DFT results

crystal	space group	system	observed	method	remark	result
AlGaTiO5	Cmc21	-	-	HSE	doubtful: it includes the strain energy of another functional's geometry	ΔH_mix relative to Al2TiO5 (Cmcm) and Ga2TiO5 (Cmcm) 4.468 meV per atom
Ca2MgWN4	Pmn2_1	-	-	GGA-PBEsol	-	mean atomic volume 15.2 Å³/atom
CdAs2	P2_1/c	(0 0 1) face, 12.3 Å thick film	-	GGA-PBEsol	-	ionization potential 4.99 eV
Y5CuIn4	P4/mmm	(1 1 0) face, 7.4 Å thick film	-	r²SCAN	-	average nearest-neighbor distance 3.159 Å; film thickness (nucleus to nucleus) 5.100 Å; closest atom–atom distance 2.791 Å
Ti4Nb4Rh	I4/mmm	-	-	SOGGA	-	average DOS within approximately ±0.4 eV of the Fermi level 1.361 states/eV per atom
Cr2TaNbC4	R-3m	-	-	r²SCAN	-	mean atomic volume 10.2 Å³/atom
ScCoH3	Cmcm	-	-	PET-OMat-S (machine-learned potential)	-	lowest zone-center optical phonon frequency (negative if imaginary) 164.5 cm-1
HfO2	C2/m	-	HfO2 (phase not stated): density = 10.1 g/cm³	HSE	-	a-axis length 6.052 Å; unit-cell parameter b 8.813 Å; cell length c 5.653 Å; crystal density 8.141 g cm⁻³; average nearest-neighbor distance 2.038 Å; conventional unit cell angle β 121.3 °